Measurements on CdS (P63mc) find an electron mass of 0.2 m_e (0 K). Measurements on CdS (wurtzite, zincblende) find a hole mass of 0.8 m_e (300 K). With a calculation of effective masses (r2SCAN on HSE06+D3's structure, without spin-orbit coupling), we obtain for zinc-blende cadmium(II) sulfide an average hole effective mass of 0.84 m_e, a DOS effective mass of electrons mde of 0.16 m_e, an effective electron mass mn* in the direction of lowest mass of 0.17 m_e, a largest principal value of the conduction-band effective mass tensor of 0.17 m_e, a CB to CB+1 separation ΔE at the CBM k-point of 5.00 eV and a DOS effective mass md* for holes of 2.26 m_e.